First-principles data

1. five-coordinate site of GaF₃(011̄2), ligand transfer F* + AlCl(CH3)2 → Cl* + AlF(CH3)2, which hands Cl to a top Ga atom (originally bonded to 5 F), 2.01 nm² cell: ωB97M-V//r2SCAN+rVV10 (remark: not checked against measurements) E_ads before reaction (negative = bound) -2.27 eV
2. alpha-quartz SiO₂ (P3₂21), carbon–oxygen defect pair (C_Si–Oᵢ), charge +1, spin 1/2, about C1 symmetry, nucleus: O with 1 O at 1.33 Å and 1 Si at 1.71 Å, 1.33 Å from the atom with the most spin: DD-PBE0 on HSE06 geometries isotropic hyperfine interaction with the oxygen-17 nucleus -33.2 MHz, ¹⁷O anisotropic HFCC A_aniso (A∥ = A_iso + 2A_aniso) -45.1 MHz, ¹⁷O CQ -13.4 MHz, integrated spin magnetization in the atom's Voronoi volume 0.223 electrons
3. β-Si3N4(0001) with 6.0 OH and 6.0 NH per nm², MoO2Cl2 adsorbed on a full inhibitor layer of bis(dimethylamino)dimethylsilane (bound by SiMe2(NMe2)2 + H* → SiC4H12N* + C2H7N; 2.0 per nm²), 1.50 nm² cell: r2SCAN+rVV10 (remark: the slab has a lower form) minimum Mo(molecule)–N(inhibitor) distance 2.39 Å, z-position of the precursor Mo relative to the top heavy atom of the undisturbed layer 2.0 Å, Q_Bader(adsorbate) -0.20 e
4. Si2 Ta1 (P6₂22), germanium diffusion via vacancies, on Si's site, paired with a vacancy of Si: optB86b-vdW on r2SCAN geometries (remark: not checked against measurements; activation energies built on it missed their lab check) migration energy in the (001) plane 0.85 eV, Em (3D), upper bound 0.86 eV, energy of the highest solute–vacancy exchange transition state above the lowest-energy solute–vacancy pair 0.44 eV
5. fluorinated monoclinic ZrO₂(1̄11) surface at a F coverage of 18.0 nm⁻², ligand transfer F* + SiHCl(CH3)2 → Cl* + SiHF(CH3)2, which hands Cl to a top Zr atom (originally bonded to 5 F and 3 O), 1.33 nm² cell: HSE06-D3(BJ)//r2SCAN+rVV10 (remark: not checked against measurements; includes a rearrangement after desorption; the ligand ends on another atom; the starting site has a lower form; the surface is metastable, as it has a lower form) desorption energy of the volatile product -0.35 eV
6. Cu2O(100) with 5.6 bridging OH per nm² (a model of copper's native oxide), reaction HfCl4 → HfCl3* + Cl* at a full inhibitor layer of bis(dimethylamino)dimethylsilane (bound by SiMe2(NMe2)2 + H* → SiC4H12N* + C2H7N; 1.4 per nm²), 1.43 nm² cell: r2SCAN+rVV10 (remark: not checked against measurements; in the adsorbed product the ligand only bridges to the surface) ΔE_rxn (separated reactants → adsorbed products) -1.56 eV
7. Ni3 Si1 (Pm3̄m), nitrogen trapped by the nickel vacancy, N next to 5 Ni, including the vacancy's formation, N taken from NH3 with release of H2, removed Ni referred to the pure element: r2SCAN+rVV10 on rescaled r2SCAN geometries (remark: not checked against measurements) solution energy without ZPE correction 3.66 eV, solution energy E_sol with r²SCAN ZPE 3.26 eV
8. regular In-O bond near the interface between a-Al₂O₃ and the bixbyite-structure In₂O₃(001) beneath it, 0.3 Å into the amorphous Al2O3 from interface 1, total charge 0, reaction: In-O + H2 → In-H + H-O: r2SCAN+rVV10 (remark: one path at one site in one model; the bonds that change differ from those named; the products have a lower arrangement; not checked against measurements) final-state energy, EFS, with the bare neutral site and H₂ in the gas phase as the energy zero 0.50 eV
9. amorphous Ta₂O₅ surface with an OH density of 4.7 nm⁻², reaction [C4H9O3P]H* + HfCl4 → [C4H9O3P]HfCl3* + HCl at a full inhibitor layer of butylphosphonic acid (bound by BuPO3H2 + OH* → PC4H10O3* + H2O; 4.7 per nm²), 1.27 nm² cell: optB88-vdW//r2SCAN+rVV10 (remark: not checked against measurements; one patch of a glass that a learned potential made; the slab has a lower form) ΔETS (vs. separated reactants) 0.36 eV, ΔE‡ (from the adsorbed state) 1.02 eV, reaction energy to the fully separated products, referenced to the separated reactants -0.14 eV
10. gas-phase dissociative ionization e⁻ + SiMeCl3 → SiMeCl2⁺ + Cl + 2 e⁻: r2SCAN-D4//ωB97X-D3(BJ) (remark: not checked against measurements) thermochemical onset at 0 K 12.04 eV
11. the reaction CHCHC* → CCHC* + H* on Rh(111) precovered with 4.0 N per nm², 1.01 nm² cell: harmonic transition-state theory on RPBE//rev-vdW-DF2 (remark: the layer rearranges into a higher form than its reference, and a lower one may exist) log10 of the forward rate constant in s⁻¹ at 200 °C 4.2, log10 of the forward rate constant in s⁻¹ at 300 °C 5.7, log10 of the forward rate constant in s⁻¹ at 400 °C 6.9, base-10 logarithm of the per-site reverse rate constant in s⁻¹ at 300 °C and unit coverages 9.9
12. alpha-NbPd₃: RPBE (remark: not checked against measurements) electron-phonon coupling strength λ 0.253, transport e-ph coupling strength in the a direction, λtr,a 0.249, λtr,c 0.239, Allen-Dynes logarithmic average phonon frequency 15.8 meV
13. amorphous In-Ga-Zn oxide (In:Ga:Zn = 1:3:6), O atom (bonded to 1 In and 3 Zn at 1.90 to 2.18 Å), defect-free, quenched sample 3: HSE06 on r2SCAN geometries (remark: such values missed their lab check; a learned potential made the glass) ¹⁷O quadrupole coupling C_Q (eQV_zz/h) 3.12 MHz
14. benzaldehyde adsorbed on Mo(110), with half a layer of O in threefold hollows (2×1), coverage 0.89 per nm², intact: r2SCAN+rVV10 surface deformation energy 0.33 eV, energy cost of distorting the adsorbate from its free geometry to its adsorbed geometry 1.83 eV, interaction energy (E_int) of the distorted fragments, adsorbate and surface -3.90 eV, nonlocal vdW term of the adsorption energy -0.67 eV
15. Ge-I, substitutional nickel dopant, net spin 2 μB at charge 0 and 1 μB at charge -1: HISS (remark: the spin is unsure; from an extrapolated curve; such barriers missed their lab check, and real ones can be far lower) Marcus electron-capture barrier, q = 0 1.65 eV, classical hole-capture energy barrier from the crossing of the configuration-coordinate curves, initial charge -1 0.00 eV, Eb (Marcus), hole capture, q = -1 0.00 eV
16. interstitial Al in amorphous W₄N, relaxed from the largest voids, mean over sites: RPBE on r2SCAN geometries (remark: not checked against measurements; a learned potential made the glass) solution energy referenced to bulk Al 0.65 eV
17. cyclo[CH(SiCl₃)CHCHCHCH]* → cyclo[CH(SiCl₂)CHCHCHCH]* + Cl* on the Si-terminated (110) surface of Mo₃Si: RPBE//rev-vdW-DF2 (remark: DFT didn't follow the whole path) transition-state energy referenced to the vapor-phase reactant 1.02 eV
18. gaseous OsO3, name: osmium trioxide: binary-encounter-Bethe (BEB) theory on Hartree-Fock orbitals with an ωB97M-V threshold (remark: not checked against measurements; Hartree-Fock's electronic state may differ from DFT's) maximum total ionisation cross section by electron impact 7.46 Å², electron energy at the peak of the ionisation cross section 100 eV
19. rock salt TiN, vacancy-mediated palladium diffusion on the titanium sublattice, path: the lowest for long-range travel: PBEsol (remark: a rival form or path lies close; not checked against measurements) activation volume for migration (positive when the barrier increases with pressure) 5.1 Å³, biaxial strain sensitivity of the activation energy for migration, (001) plane, tension positive, signed minimum over orientations -183 meV/%, strain derivative of the migration barrier for biaxial strain in the (001) plane (tensile positive), maximum over orientations -135 meV/%, (∂Em/∂ε)_min over orientations, uniaxial stress along [100], tension positive -78 meV/%, max. dE_m/dε over orientations (uniaxial stress ∥ [100], tensile ε > 0) -39 meV/%
20. polar orthorhombic (Pca21) HfO2 with Ca on 6.25% of the cation sites and compensating vacancies on 3.12% of the O sites, (111) film at -2% biaxial strain, one quasi-random Hf30Ca2O62 cell, single domain, axis 1 the long one and 3 along the polarization as counted from fluorite: r2SCAN+rVV10 piezoelectric tensor component e33 at fixed internal coordinates 0.54 C/m2, relaxed-ion minus clamped-ion piezoelectric constant e33 -2.14 C/m2, C33 at fixed internal atomic coordinates 455 GPa
21. an O vacancy near the interface of amorphous HfO2 on amorphous SiO2, 2.7 Å into the amorphous HfO2 from interface 1, total charge +1, reaction: H in the O vacancy → the vacancy + H on a nearby anion: r2SCAN + transition-state theory with a kT/h prefactor (remark: one path at one site in one model; not checked against measurements) decadic logarithm of the forward rate constant in 1/s, corrected for zero-point energy, at 125 °C -28.6, decadic logarithm of the forward rate constant in 1/s, corrected for zero-point energy, at 400 °C -11.4, log10(k_reverse [s⁻¹]) at 125 °C, incl. ZPE 9.7, log10(k_reverse [s⁻¹]) at 400 °C, incl. ZPE 11.2
22. the gas-phase dissociative ionization e⁻ + MeCpH → C5H5⁺ (SMILES [C]1=CC=CC1) + CH3 + 2 e⁻, parent molecule: 1-methylcyclopentadiene: PBE0-D3(BJ)//ωB97X-D3(BJ) (remark: a ground state's spin is unsure) thermochemical onset at 0 K 12.92 eV
23. pyridine adsorbed on bare amorphous InGaZnO4, coverage 0.86 per nm², intact: r2SCAN+rVV10 (remark: one small patch, and a learned potential made the glass) Bader charge on the adsorbate (net, positive for electron loss) 0.12 e, adsorbate-induced shift of the vacuum level -1.37 eV
24. reaction RuH₂(CO)₂(g) + e⁻ → RuH₂(CO)(g) + CO⁺(g) + 2e⁻: PBE0-D3(BJ)//ωB97X-D3(BJ) (remark: not checked against measurements) thermochemical onset at 0 K 15.80 eV
25. otherwise Br-passivated Si(001)-2×1 surface, reaction AsH3(g) → AsH2* + H* (dissociative adsorption) at the two atoms of one dimer (bare Si and bare Si), 2.36 nm² cell: rev-vdW-DF2//r2SCAN+rVV10 (remark: not checked against measurements) E_ads before reaction (negative = bound) -1.01 eV, reaction energy ΔE, separated reactants → product -2.38 eV
26. Ru (0001), bare, reaction HfCl4 → HfCl3* + Cl* at a full inhibitor layer of butanethiol (bound by BuSH → C4H9S* + ½ H2; 5.7 per nm²), less one molecule per cell,, 1.57 nm² cell, gas at 10 Pa: transition-state theory on r2SCAN+rVV10 (remark: not checked against measurements; from a constrained structure, not a true saddle; the top may be a constrained point on the way into the layer; with estimated vibrations) Arrhenius activation energy Ea with the adsorbed state as initial state, T = 250 °C 0.65 eV, base-10 logarithm of the Arrhenius A factor for reaction from the adsorbed precursor state in s⁻¹ at 250 °C 12.1, log10 of the forward rate constant from the adsorbed state (s⁻¹) at 250 °C 5.8, lg(k_rev/s⁻¹), T = 250 °C -0.2, log10(forward TOF / s⁻¹) at 250 °C, without the back reaction -3.6
27. Ba2 Pd1 (Pnma), r2SCAN structure, axes b < a < c: PBEsol + Boltzmann transport with a constant mean free path (remark: the same calculation in r2SCAN missed its lab check; so anisotropic that a polycrystal's value can lie far from the mean) weak-field ordinary Hall coefficient at 295 K with the magnetic field along the a axis 7.72 ×10⁻¹⁰ m³/C, ordinary low-field Hall coefficient RH for B ∥ b at 295 K (negative for electrons) 8.11 ×10⁻¹⁰ m³/C, initial slope dρ_H/dB of the ordinary Hall resistivity at 295 K for B ∥ c (negative if electron-like) 3.37 ×10⁻¹⁰ m³/C, ordinary RH at 295 K (low-field limit, directional average, negative if electron-like) 6.40 ×10⁻¹⁰ m³/C
28. gas-phase reaction AlBr3(SMe2) → AlBr3 + Me2S: r2SCAN-D4//PBE0-D3(BJ) (remark: this method missed its lab check) bond-breaking enthalpy at 298 K 122.5 kJ/mol
29. bare (111)-oriented iridium surface, surface Ir atom (bonded to 9 Ir, and to O of the adsorbate; level with the adsorbate-free surface's top heavy atom) beside intact adsorbed MoOCl4, coverage 0.98 per nm²: r2SCAN on r2SCAN+rVV10 geometries (remark: partly dissociated, with a bond stretched by over 18%; at best metastable, as a reacted form is lower) atoms-in-molecules (AIM) charge on Ir in the ground state 0.15 e, final-state partial charge on Ir from Bader analysis, including the charge of the core hole -0.01 e
30. ordered Hf₀.₅Zr₀.₅O₂ (Cmmm), substitutional boron on the oxygen site, on the 4j site with 2 Hf + 1 Zr neighbours at a mean 2.10 Å: r2SCAN with HSE06 band edges (remark: an unsure finite-size correction; the host's gap may be too narrow) transition level ε(+5/+3) measured from the VBM 3.01 eV, transition level ε(+5/+3) measured down from the CBM 2.28 eV
31. acetic acid-assisted cleavage of the Si-Si bond in the Si model cluster Si(SiH₃)₂(OH)-SiH₃ by HF in water, 3 further explicit waters, etchant at 1 mol/L, its parts already together, associative path: B3LYP-D4/C-PCM (remark: this method missed its lab check) Gibbs free energy rise ΔG (25 °C, between the two barrier-defining points of ωB97M-V) 102.4 kJ/mol
32. Ti-doped t-HfO₂ (P42/nmc, 12.5% Ti on cation sites), clamped to the polar phase's (001) plane at -2% biaxial strain, in its own lowest orientation, one quasi-random Hf28Ti4O64 cell: LDA (remark: not checked against measurements; the tetragonal cell is distorted, and is tetragonal only on average) shortest pseudocubic lattice parameter 4.838 Å, intermediate pseudocubic lattice constant 5.053 Å, longest pseudocubic lattice parameter 5.181 Å